{"compound": "alpha-gallia", "space_group": "#167", "system": "B_{Ga} center, q = +4, B relaxed off-site, no electron–phonon scattering, defect density 1e20 cm⁻³", "method": "PBEsol (partly with r2SCAN force constants) + T-matrix and Boltzmann transport", "remark": "the same calculation in r2SCAN missed its lab check on dopants that give free carriers; the defect's scattering is probably a little low; rough, as an atom is too loosely held to be harmonic", "average phonon-defect scattering rate at 1.5 THz due to force-constant changes only [ns⁻¹]": 340, "average phonon-defect scattering rate at 2 THz due to force-constant changes only [ns⁻¹]": 240, "average phonon-defect scattering rate at 3 THz due to force-constant changes only [ns⁻¹]": 210, "average phonon-defect scattering rate at 4 THz due to force-constant changes only [ns⁻¹]": 170, "average phonon-defect scattering rate at 6 THz due to force-constant changes only [ns⁻¹]": 180, "average phonon-defect scattering rate at 8 THz due to force-constant changes only [ns⁻¹]": 190}
{"compound": "indium(III) phosphide", "system": "Alᵢ center, q = +2, 1 unpaired spin, defect density 1e20 cm⁻³, without phonon-carrier scattering", "method": "PBEsol (partly with r2SCAN force constants) + T-matrix and Boltzmann transport", "remark": "the same calculation in r2SCAN missed its lab check on dopants that give free carriers; the defect's scattering is probably a little low; leaves out scattering by the defect's spin or reorientation", "average phonon-defect scattering rate at 0.5 THz due to force-constant changes only [ns⁻¹]": 0.015, "average phonon-defect scattering rate at 1 THz due to force-constant changes only [ns⁻¹]": 0.84, "average phonon-defect scattering rate at 1.5 THz due to force-constant changes only [ns⁻¹]": 34, "average phonon-defect scattering rate at 2 THz due to force-constant changes only [ns⁻¹]": 82, "average phonon-defect scattering rate at 3 THz due to force-constant changes only [ns⁻¹]": 82}
{"compound": "bixbyite indium sesquioxide", "space_group": "#206", "system": "Ba_{In} center, indium site of S₆ point symmetry, charge q = -1, scattering from mobile carriers omitted, [defect] = 1 × 10²⁶ m⁻³", "method": "HSE06 (partly with r2SCAN force constants) + T-matrix and Boltzmann transport", "remark": "the same calculation in r2SCAN missed its lab check on dopants that give free carriers; the defect's scattering is probably a little low; rough, as an atom is too loosely held to be harmonic", "average phonon-defect scattering rate at 0.5 THz due to force-constant changes only [ns⁻¹]": 0.036, "average phonon-defect scattering rate at 1 THz due to force-constant changes only [ns⁻¹]": 77, "average phonon-defect scattering rate at 1.5 THz due to force-constant changes only [ns⁻¹]": 5.9, "average phonon-defect scattering rate at 2 THz due to force-constant changes only [ns⁻¹]": 15, "average phonon-defect scattering rate at 3 THz due to force-constant changes only [ns⁻¹]": 64, "average phonon-defect scattering rate at 4 THz due to force-constant changes only [ns⁻¹]": 59}
{"compound": "3C-carborundum", "space_group": "#216", "system": "W_{Si} center, neutral charge state, spin moment 2 μB, defect density 1×10²⁰ cm⁻³", "method": "PBEsol (partly with r2SCAN force constants) + T-matrix and Boltzmann transport", "remark": "the same calculation in r2SCAN missed its lab check; leaves out scattering by the defect's spin or reorientation; from a small supercell, whose images affect the defect strongly; the force constants are rough; sensitive to a small gap between the defect's levels", "average phonon-defect scattering rate at 2 THz due to force-constant changes only [ns⁻¹]": 0.16, "average phonon-defect scattering rate at 3 THz due to force-constant changes only [ns⁻¹]": 0.93, "average phonon-defect scattering rate at 4 THz due to force-constant changes only [ns⁻¹]": 3.8, "average phonon-defect scattering rate at 6 THz due to force-constant changes only [ns⁻¹]": 170, "average phonon-defect scattering rate at 8 THz due to force-constant changes only [ns⁻¹]": 120, "average phonon-defect scattering rate at 12 THz due to force-constant changes only [ns⁻¹]": 69}
{"compound": "IGZO", "space_group": "#160", "system": "K_{In} center, ordered model, q = -2, n_def = 1×10²⁰ cm⁻³, without phonon-carrier scattering", "method": "PBEsol (partly with r2SCAN force constants) + T-matrix and Boltzmann transport", "remark": "the same calculation in r2SCAN missed its lab check on dopants that give free carriers; the defect's scattering is probably a little low; the real, disordered material conducts heat much less well", "average phonon-defect scattering rate at 0.5 THz due to force-constant changes only [ns⁻¹]": 0.032, "average phonon-defect scattering rate at 1 THz due to force-constant changes only [ns⁻¹]": 0.57, "average phonon-defect scattering rate at 1.5 THz due to force-constant changes only [ns⁻¹]": 45, "average phonon-defect scattering rate at 2 THz due to force-constant changes only [ns⁻¹]": 8.5, "average phonon-defect scattering rate at 3 THz due to force-constant changes only [ns⁻¹]": 68, "average phonon-defect scattering rate at 4 THz due to force-constant changes only [ns⁻¹]": 69}
{"compound": "indium(III) arsenide", "system": "Co_{In} center, 1 × 10^20 defects per cm^3, each with charge -1 and 3 unpaired electrons, no phonon scattering by free carriers", "method": "r2SCAN + T-matrix and Boltzmann transport", "remark": "this method missed its lab check on dopants that give free carriers; the defect's scattering is probably a little low; leaves out scattering by the defect's spin or reorientation; the host's gap nearly or wholly closes in this functional", "average phonon-defect scattering rate at 0.5 THz due to force-constant changes only [ns⁻¹]": 0.029, "average phonon-defect scattering rate at 1 THz due to force-constant changes only [ns⁻¹]": 0.81, "average phonon-defect scattering rate at 1.5 THz due to force-constant changes only [ns⁻¹]": 14, "average phonon-defect scattering rate at 2 THz due to force-constant changes only [ns⁻¹]": 39}
{"compound": "zinc-blende boron monophosphide", "space_group": "#216", "system": "Nᵢ center, net charge -1 per defect, number density 1 x 10^20/cm^3, scattering by free charge carriers excluded", "method": "PBEsol (partly with r2SCAN force constants) + T-matrix and Boltzmann transport", "remark": "the same calculation in r2SCAN missed its lab check on dopants that give free carriers; from a small supercell, whose images affect the defect strongly; rough, as an atom is too loosely held to be harmonic", "average phonon-defect scattering rate at 1.5 THz due to force-constant changes only [ns⁻¹]": 0.027, "average phonon-defect scattering rate at 2 THz due to force-constant changes only [ns⁻¹]": 0.099, "average phonon-defect scattering rate at 3 THz due to force-constant changes only [ns⁻¹]": 1.1, "average phonon-defect scattering rate at 4 THz due to force-constant changes only [ns⁻¹]": 52, "average phonon-defect scattering rate at 6 THz due to force-constant changes only [ns⁻¹]": 46, "average phonon-defect scattering rate at 8 THz due to force-constant changes only [ns⁻¹]": 74}
{"compound": "wurtzite AlN", "space_group": "P63mc", "system": "Pt on Al's site, charge +1, 2 unpaired electrons, no free-carrier scattering, 1e20 defects/cm³", "method": "r2SCAN + T-matrix and Boltzmann transport", "remark": "this method missed its lab check on dopants that give free carriers; the defect's scattering is probably a little low; leaves out scattering by the defect's spin or reorientation", "average phonon-defect scattering rate at 2 THz due to force-constant changes only [ns⁻¹]": 1.1, "average phonon-defect scattering rate at 3 THz due to force-constant changes only [ns⁻¹]": 8.3, "average phonon-defect scattering rate at 4 THz due to force-constant changes only [ns⁻¹]": 56, "average phonon-defect scattering rate at 6 THz due to force-constant changes only [ns⁻¹]": 190, "average phonon-defect scattering rate at 8 THz due to force-constant changes only [ns⁻¹]": 110, "average phonon-defect scattering rate at 12 THz due to force-constant changes only [ns⁻¹]": 92}
{"compound": "carbon", "space_group": "#227", "system": "I_{C} center, q = +2, 1 unpaired spin, defect density 1e20 cm⁻³, without phonon-carrier scattering", "method": "r2SCAN + T-matrix and Boltzmann transport", "remark": "this method missed its lab check on dopants that give free carriers; leaves out scattering by the defect's spin or reorientation", "average phonon-defect scattering rate at 4 THz due to force-constant changes only [ns⁻¹]": 5.0, "average phonon-defect scattering rate at 6 THz due to force-constant changes only [ns⁻¹]": 56, "average phonon-defect scattering rate at 8 THz due to force-constant changes only [ns⁻¹]": 420, "average phonon-defect scattering rate at 12 THz due to force-constant changes only [ns⁻¹]": 150, "average phonon-defect scattering rate at 16 THz due to force-constant changes only [ns⁻¹]": 150, "average phonon-defect scattering rate at 24 THz due to force-constant changes only [ns⁻¹]": 120}
{"compound": "gallium(III) arsenide", "system": "Cᵢ center, neutral charge state, spin moment 2 μB, defect density 1×10²⁰ cm⁻³", "method": "HSE06 (partly with r2SCAN force constants) + T-matrix and Boltzmann transport", "remark": "the same calculation in r2SCAN missed its lab check; leaves out scattering by the defect's spin or reorientation; from a small supercell, whose images affect the defect strongly; rough, as an atom is too loosely held to be harmonic", "average phonon-defect scattering rate at 0.5 THz due to force-constant changes only [ns⁻¹]": 0.19, "average phonon-defect scattering rate at 1 THz due to force-constant changes only [ns⁻¹]": 0.66, "average phonon-defect scattering rate at 1.5 THz due to force-constant changes only [ns⁻¹]": 10, "average phonon-defect scattering rate at 2 THz due to force-constant changes only [ns⁻¹]": 49, "average phonon-defect scattering rate at 3 THz due to force-constant changes only [ns⁻¹]": 50, "average phonon-defect scattering rate at 4 THz due to force-constant changes only [ns⁻¹]": 7.9}
{"compound": "BN", "space_group": "F-43m", "system": "H on N's site, neutral, H relaxed off the site, 1e20 defects/cm³", "method": "PBEsol (partly with r2SCAN force constants) + T-matrix and Boltzmann transport", "remark": "the same calculation in r2SCAN missed its lab check; from a small supercell, whose images affect the defect strongly; rough, as a distortion around the defect is nearly unstable", "average phonon-defect scattering rate at 3 THz due to force-constant changes only [ns⁻¹]": 2.7, "average phonon-defect scattering rate at 4 THz due to force-constant changes only [ns⁻¹]": 38, "average phonon-defect scattering rate at 6 THz due to force-constant changes only [ns⁻¹]": 49, "average phonon-defect scattering rate at 8 THz due to force-constant changes only [ns⁻¹]": 33, "average phonon-defect scattering rate at 12 THz due to force-constant changes only [ns⁻¹]": 190, "average phonon-defect scattering rate at 16 THz due to force-constant changes only [ns⁻¹]": 140}